Calculations on the cubic Al(111)/orthorhombic GdAlO₃(100) interface with r2SCAN+rVV10 yield a shortest interatomic distance across the interface of 1.83 angstrom and an interface dipole barrier of 0.711 eV.
Calculations on the tetragonal NbGa₃(001)/monoclinic Ca₃WO₆(010) interface with r2SCAN+rVV10 yield a shortest interatomic distance across the interface of 1.98 angstrom and an interface dipole barrier of 1.22 eV.
Calculations on the orthorhombic YSi(111)/rhombohedral AgInO₂(01-12) interface with r2SCAN+rVV10 yield a shortest interatomic distance across the interface of 1.70 angstrom and an interface dipole barrier of -0.674 eV.
With r2SCAN+rVV10, we obtain for Fm-3m TiN(100) on F-43m ScNiSb(110), fit 2 a shortest interatomic distance across the interface of 2.39 angstrom and an interface dipole barrier of -1.23 eV.
With r2SCAN+rVV10, we obtain for Cmce Ga(111) on R3m KNO3(11-20), fit 2 a shortest interatomic distance across the interface of 2.10 angstrom and an interface dipole barrier of 1.27 eV.
With r2SCAN+rVV10, we obtain for C2/m In2Ge2O7(010) on Fd-3m C(111) a shortest interatomic distance across the interface of 1.46 angstrom.
Calculations on the cubic NdMg₂(100)/hexagonal GdInO₃(10-10) interface with r2SCAN+rVV10 yield a shortest interatomic distance across the interface of 1.93 angstrom and an interface dipole barrier of 0.401 eV.
Calculations on the orthorhombic Y₄C₅(010)/cubic CsCl(110) interface with r2SCAN+rVV10 yield a shortest interatomic distance across the interface of 2.74 angstrom.
Calculations on the cubic Cu(100)/rhombohedral LaAlO₃(01-12) interface with r2SCAN+rVV10 yield a shortest interatomic distance across the interface of 2.10 angstrom.
Calculations on the hexagonal C(0001)/cubic RbCaF₃(100) interface with r2SCAN+rVV10 yield a shortest interatomic distance across the interface of 3.10 angstrom and an interface dipole barrier of -0.0948 eV.
With r2SCAN+rVV10, we obtain for the tetragonal Ni₂B(110)/cubic PbS(100) interface, fit 2 a shortest interatomic distance across the interface of 2.17 angstrom and an interface dipole barrier of 0.812 eV.
Calculations on the cubic Nb₃Ge(100)/orthorhombic Ta₃I₇(001) interface with r2SCAN+rVV10 yield a shortest interatomic distance across the interface of 2.81 angstrom and an interface dipole barrier of -1.12 eV.